Computed values

tungsten (110) surface, bare before adsorption, with 1.2 × 10¹⁴ N atoms/cm² adsorbed, simulation cell with a 0.85 nm² cross-section parallel to the surface
functional: rev-vdW-DF2//r2SCAN+rVV10
remark: r2SCAN+rVV10 missed its lab check on level shifts
electron work function: 5.08 eV
ΔWF vs. unmodified surface: 0.08 eV

NbAs [I41md], free-standing 0.69 nm thick (100) film, 4 atomic layers, with 2.4 F atoms/nm² adsorbed in an ordered layer on the top face
functional: r²SCAN
remark: this method missed its lab check on elements' work functions
average work function of the top and bottom surfaces: 4.57 eV

WC [P-6m2], self-supporting film (orientation (0001), thickness 0.71 nm), 5-atomic-layer slab, W termination on both surfaces, ordered O overlayer adsorbed on the upper one at a coverage of 6.8 atoms/nm²
functional: RPBE on rescaled r2SCAN geometries
remark: this method missed its lab check on elements' work functions
average work function of the top and bottom surfaces: 4.98 eV

TaSi2 [P6222], free-standing 0.78 nm thick (10-10) film, 11 atomic layers, both faces Si-terminated and cut 0.66 Å above the next Si layer
functional: PBEsol on rescaled r2SCAN geometries
remark: this method missed its lab check on elements' work functions
Φ: 4.48 eV

initially bare Ir(111), after adsorbing 1.3 O per nm², 0.76 nm² cell
functional: r2SCAN+rVV10
remark: this method missed its lab check on level shifts
electron work function: 5.74 eV
ΔWF vs. unmodified surface: 0.09 eV

adsorbed CH2CHCHCH2 on the (100) surface of rhodium, 1.16 nm² of surface per periodic cell
functional: rev-vdW-DF2
Φ(θ = 0.9 nm⁻²): 4.79 eV
average QTAIM (Bader) charge per adsorbate at 0.9 nm⁻²: -0.15 e
Φ(θ = 1.7 nm⁻²): 4.38 eV
average QTAIM (Bader) charge per adsorbate at 1.7 nm⁻²: -0.20 e
Φ(θ = 2.6 nm⁻²): 4.14 eV
average QTAIM (Bader) charge per adsorbate at 2.6 nm⁻²: -0.25 e

Nb [Im-3m], self-supporting film (orientation (110), thickness 3.99 nm), thickness of 17 atomic planes
functional: PBEsol on rescaled r2SCAN geometries
remark: this method missed its lab check on elements' work functions
Φ: 4.61 eV

S/TiN(100) with 1.4 S atoms nm⁻² adsorbed on the originally clean surface, simulation cell with a 0.71 nm² cross-section parallel to the surface
functional: rev-vdW-DF2//r2SCAN+rVV10
remark: a rebuilt layer, which a real surface needn't reach
electron work function: 4.85 eV
ΔWF vs. unmodified surface: 1.66 eV

NbP [I4_1md], self-supporting film (orientation (100), thickness 0.67 nm), 4-atomic-layer slab, ordered O adsorption on the top side at a coverage of 2.6 × 10¹⁴ atoms/cm²
functional: r²SCAN
remark: this method missed its lab check on elements' work functions; magnetic here, unlike the bulk, perhaps spuriously
average work function of the top and bottom surfaces: 4.81 eV

IrSi [Pnma], unsupported nanowire of diameter 1.07 nm with its axis along [001], made, 40 atoms/cell, cell formula Ir20Si20
functional: r²SCAN
remark: this method missed its lab check on elements' work functions
Φ: 4.83 eV

Nb3Al [Pm-3n], self-supporting film (orientation (100), thickness 1.76 nm), 13 atomic planes, Al/Nb termination top and bottom
functional: PBEsol on rescaled r2SCAN geometries
remark: this method missed its lab check on elements' work functions
Φ: 4.28 eV

gold (100) surface, bare before adsorption, with 5.9 × 10¹⁴ H atoms/cm² adsorbed, simulation cell with a 1.34 nm² cross-section parallel to the surface
functional: RPBE//r2SCAN+rVV10
remark: r2SCAN+rVV10 missed its lab check on level shifts
electron work function: 4.91 eV
ΔWF vs. unmodified surface: 0.06 eV

palladium (100) surface, bare before adsorption, with 0.8 × 10¹⁴ Cl atoms/cm² adsorbed, simulation cell with a 1.21 nm² cross-section parallel to the surface
functional: RPBE//r2SCAN+rVV10
remark: its electronic state is in doubt; r2SCAN+rVV10 missed its lab check on level shifts; r2SCAN+rVV10's magnetism here may be an artefact
electron work function: 4.95 eV
ΔWF vs. unmodified surface: 0.05 eV

ruthenium (10-10) surface, bare before adsorption, with 17.4 × 10¹⁴ S atoms/cm² adsorbed, simulation cell with a 0.92 nm² cross-section parallel to the surface
functional: r2SCAN+rVV10
remark: a rebuilt layer, which a real surface needn't reach; r2SCAN+rVV10's magnetism here may be an artefact; this method missed its lab check on level shifts
electron work function: 5.30 eV
ΔWF vs. unmodified surface: 0.44 eV

TaN [Fm-3m], self-supporting film (orientation (100), thickness 3.08 nm), thickness of 14 atomic planes
functional: RPBE on rescaled r2SCAN geometries
remark: this method missed its lab check on elements' work functions; partly reconstructed from the ideal cut
Φ: 2.97 eV

CH3O adlayer on the Si/Ti-terminated Ti5Si3(0001) surface, 1.44 nm² of surface per periodic cell
functional: rev-vdW-DF2
remark: the surface itself rearranges; the program warned about an electronic state
Φ(θ = 9.7 nm⁻²): 2.82 eV
average QTAIM (Bader) charge per adsorbate at 9.7 nm⁻²: -0.69 e